Calculated properties

RPBE//rev-vdW-DF2 run on reaction Ru(CH3C(CH)CHC(CH2)CH3)(EtCp)* → Ru(EtCp)* + CH3C(CH)CHC(CH2)CH3* on Ru(0001) (remark: the barrier may be far too high, as the path may not begin at the reactant's lowest pose) finished: ETS − EIS, with the adsorbed reactant as initial state = 0.33 eV
RPBE//rev-vdW-DF2 run on SiOH* dissociation to OH* + Si* at the (111) surface of molybdenum finished: ETS − EIS, with the adsorbed reactant as initial state = 0.18 eV